Calculated properties

r2SCAN run on (3-1-21)-oriented AlGa4Cu3V12N4 surface [R3, rhombohedral] finished: surface energy = 2.60 J/m²
r2SCAN run on (331)-oriented half-Heusler titanium nickel tin surface [F-43m, cubic], non-spin-polarized (remark: may be polar) finished: surface energy = 2.09 J/m²
r2SCAN run on (130)-oriented SnCu3 surface [Cmcm, orthorhombic] finished: surface energy = 1.02 J/m²
r2SCAN run on dihafnium silicide (Hf2Si) [Fddd, orthorhombic], (131) face finished: surface energy = 2.28 J/m²
r2SCAN run on (50-1)-oriented TiHf7Th14O44 surface [P1, triclinic] finished: surface energy = 1.35 J/m²
PBEsol run on (171)-oriented Pd4Ni2Sc surface [Cmmm, orthorhombic] finished: surface energy = 1.83 J/m²
r2SCAN run on (031)-oriented OsSb2O6 surface [P-1, triclinic] finished: surface energy = 0.86 J/m²
PBEsol run on (11-22)-oriented Mo6V3Mg2N12 surface [P-31m, trigonal] finished: surface energy = 2.15 J/m²
r2SCAN run on Sr2Bi2O7 [Imma], (121) surface (remark: may be polar) finished: surface energy = 1.04 J/m²
r²SCAN+rVV10 run on NaOH·H2O [C2/m], (11-1) surface (remark: perhaps lowered by a distortion) finished: surface energy = 0.19 J/m²
r2SCAN run on (210)-oriented V4BaO6 surface [P4/mmm, tetragonal] finished: surface energy = 1.44 J/m²
r2SCAN run on (10-11)-oriented W16Ti12C19 surface [R3m, rhombohedral] finished: surface energy = 2.94 J/m²
r²SCAN+rVV10 run on (331)-oriented In4Sb3As surface [P-43m, cubic] finished: surface energy = 0.67 J/m²
PBEsol run on (0001)-oriented hexagonal Mn5Ge3 surface [P6_3/mcm, hexagonal] finished: surface energy = 1.66 J/m²
r2SCAN run on BaCdPF [R-3m], (0001) surface finished: surface energy = 0.35 J/m²
r2SCAN run on β-Si3N4 [P63/m], (10-10) surface (remark: may be polar) finished: surface energy = 2.83 J/m²; vs experimental value: Si3N4 (phase not stated): mean surface energy = 1.8 J/m² (clean powder surface)
r2SCAN run on (10-11)-oriented alpha-gallium oxide surface finished: surface energy = 1.62 J/m²
r2SCAN run on Zn5Cr2N7 [Cc], (101) surface finished: surface energy = 1.31 J/m²
r2SCAN run on BiRh2O6 [Pnnm], (103) surface finished: surface energy = 1.25 J/m²
r2SCAN run on (110)-oriented zinc-blende magnesium telluride surface finished: surface energy = 0.38 J/m²
r²SCAN+rVV10 run on vanadium disulfide (VS2) [I-4m2, tetragonal], (111) face (remark: perhaps lowered by a distortion) finished: surface energy = 0.49 J/m²
r2SCAN run on (10-13)-oriented AlSiCN surface [P3m1, trigonal] (remark: may be polar) finished: surface energy = 3.05 J/m²
r²SCAN+rVV10 run on (11-22)-oriented Au2CaSrAs2 surface [P-62m, hexagonal] finished: surface energy = 0.83 J/m²
r2SCAN run on LiFe6Ge4 [R-3m], (02-21) surface finished: surface energy = 1.36 J/m²